When WTiO4 (space group Cmmm) (+1% biaxial strain in the (010) plane) is calculated with DFT (r2SCAN), the mean atomic volume is 11 Å^3/atom.